DFT results

rock-salt MgO, niobium incorporated on the magnesium sublattice (Nb$_\text{Mg}$)
functional: DD-RSH-CAM
emission width at 300 K (electron capture at charge +3): 0.87 eV

SiMe3(OMe) adsorbed on Si(100)-(2×1), with one H on each dimer atom, molecular adsorption, coverage 0.85 nm⁻²
functional: r2SCAN+rVV10
deformation energy of the surface: 0.00 eV
deformation energy of the adsorbate: 0.01 eV
interaction energy of the deformed adsorbate and surface: -0.35 eV
nonlocal dispersion term of the adsorption energy: -0.28 eV

bare Ir(111) surface, surface Ir atom (bonded to 9 Ir, and to 2 C of the adsorbate; level with the adsorbate-free surface's top heavy atom; one of 2 alike) beside intact adsorbed benzotriazole, at a coverage of 0.98/nm²
functional: PBEsol ΔSCF on r2SCAN+rVV10 geometries
remark: its lab check passed, but had no case like this
core-level Ir 4f7/2 binding energy (from the Fermi level, calibrated to one measured line): 60.51 eV
core-level Ir 4f7/2 binding-energy shift (relative to the substrate's own line): -0.30 eV

AlN$_2$Ti [I4$_1$/amd], gold incorporated on the titanium sublattice (Au$_\text{Ti}$), ordered phase of the alloy
functional: DFT (r2SCAN)
remark: not checked against measurements
solution energy (against bulk Au and bulk Ti): 8.34 eV

cyclo[CH$_2$CH$_2$CH$_2$CH$_2$CHCH]* on Si-terminated hexagonal MoSi$_2$(10$\bar{1}$1)
functional: r2SCAN+rVV10//rev-vdW-DF2
remark: the same calculation in rev-vdW-DF2 missed its lab check on binding energies
harmonic free energy of adsorption at 10 Pa (200 °C): -0.24 eV
harmonic free energy of adsorption at 10 Pa (300 °C): 0.04 eV
harmonic free energy of adsorption at 10 Pa (400 °C): 0.31 eV

hydrogenated amorphous silicon carbonitride (SiCN:H) with 39% H (modelled as Si36N22C28H54), reaction Si-C + H2O → Si-OH + H-C of one molecule with one Si-C bond, at one 1.91 Å bond picked for a low transition state, with the attacked Si bonded to 1 N and 3 C, and the leaving C to 4 Si at angles of 99°, 102° and 108° to the bond
functional: r2SCAN on r2SCAN+rVV10 geometries
remark: not checked against measurements; the glass is a bond-switching model
energy of the molecule beside the bond before it reacts (relative to the free gas and the empty glass): -0.04 eV

Al-doped polar orthorhombic HfO$_2$ (Pca2₁) with Al on 6.25% of cation sites and charge-compensating vacancies on 1.56% of O sites, (001) layer biaxially strained by 0%, one Hf$_{30}$Al$_2$O$_{63}$ quasirandom cell, no configurational averaging
functional: r2SCAN+rVV10
density: 10.137 g/cm³
effective polar phonon frequency: 290 cm-1

a (100) superlattice of rutile TiO2 and SiO2, 5 and 1 cation planes in turn, stress-free, space group P2/m, the ideal rutile cell's axes
functional: r2SCAN+rVV10
remark: not checked against measurements
lattice constant a: 4.544 Å
lattice constant b: 4.504 Å
lattice constant c: 2.904 Å
volume per formula unit: 29.71 Å³
largest deviation of a cell angle from 90°: 0.4 degrees

isolated neutral H–Ca atom pair, collision: head-on, energy: CM frame, electronic state: lowest found
functional: scalar-relativistic Hartree-Fock
remark: not checked against measurements
distance of closest approach (at 1 eV): 1.405 Å
distance of closest approach (at 3 eV): 1.258 Å
distance of closest approach (at 10 eV): 0.978 Å
distance of closest approach (at 30 eV): 0.685 Å
distance of closest approach (at 100 eV): 0.4469 Å
distance of closest approach (at 300 eV): 0.2733 Å

amorphous Al2O3 on amorphous InGaZnO4, added F atom (bonded to 2 Al at 1.83 to 1.98 Å with an angle of 134°; 0.1 Å into the amorphous Al2O3 from the interface) at an O vacancy with added 2 F (charge 0; 0.5 Å into the amorphous Al2O3 from the interface) in a stack
functional: r2SCAN ΔSCF on HSE06 geometries
remark: atoms' shifts narrowly missed their lab check; one small model of the interface; includes a wider rearrangement of the stack; atoms move off their sites
core-level F 1s binding energy (from the valence band maximum of amorphous InGaZnO4, calibrated to one measured line): 684.04 eV

H$_2$S on bare hex-La$_2$O$_3$(0001), coverage 0.83 per nm², reacted: split into SH (on La) and H (on O), 1 S-H bond opened
functional: r2SCAN+rVV10
remark: not checked against measurements; other products may be lower
reactive adsorption energy from the gas (negative if exothermic): -1.29 eV

SiO$_2$/Si(110) stack, Si atom (bonded to 2 O at 1.64 to 1.67 Å and 2 Si at 2.33 to 2.38 Å; 2.4 Å from the defect's centre; 0.8 Å into the Si from the interface) at a Si vacancy (charge -1; spin moment 1 μB; 1.0 Å into the Si from the interface) in a stack
functional: r2SCAN ΔSCF on HSE06 geometries
remark: atoms' shifts narrowly missed their lab check; one small model of the interface; the mean of any spin-split line; the frozen core made Si's shifts 12% too large in test molecules
core-level Si 2p binding-energy shift (relative to the same atom without the defect): 0.73 eV